DFT results

With r2SCAN+SOC, we obtain for rhombohedral InZnPdBa (space group R3m, No. 160) a DOS near E_F (about ±0.2 eV) of 0.490 states/eV per atom and a mean carrier speed at the Fermi energy of 5.059 10⁵ m/s. Calculations on B19 PtMo (-0.8% (010) biaxial strain) with LDA yield a DOS near E_F (about ±0.2 eV) of 0.764 states/eV per atom and a mean carrier speed at the Fermi energy of 3.583 10⁵ m/s. Calculations on cubic NiTa₃ (space group Pm-3n, No. 223) (same cell size and shape as V₃Ni) with r2SCAN+rVV10 yield a DOS near E_F (about ±0.2 eV) of 0.777 states/eV per atom and a maximum spin magnetic moment on a single atom of 0.000 μ_B. Calculations on WSnS2Se2 (space group P-6m2) with MS2 yield a DOS near E_F (about ±0.2 eV) of 0.276 states/eV per atom. Calculations on cubic Rh₇Ti (space group Fm-3m, No. 225) with r2SCAN yield a DOS near E_F (about ±0.2 eV) of 0.838 states/eV per atom. With WC, we obtain for rhombohedral Sc₂CuO (space group R3m, No. 160) (+3% biaxial strain in (0001), no Poisson relaxation) a DOS near E_F (about ±0.2 eV) of 0.766 states/eV per atom and a mean carrier speed at the Fermi energy of 2.238 10⁵ m/s. With PBEsol+SOC, we obtain for tetragonal HgPt₂Fe (space group P4/mmm, No. 123) (same cell size and shape as FePt₂Zn) a DOS near E_F (about ±0.2 eV) of 0.576 states/eV per atom, a maximum spin magnetic moment on a single atom of 2.810 μ_B and a maximum absolute m_orb over all atomic sites of 0.051 μ_B. With OFR2, we obtain for CoNi2Ga (space group P4/mmm) a DOS near E_F (about ±0.2 eV) of 0.845 states/eV per atom, a mean carrier speed at the Fermi energy of 2.170 10⁵ m/s, a near-E_F spin polarization of -74.76 % and a maximum spin magnetic moment on a single atom of 1.530 μ_B.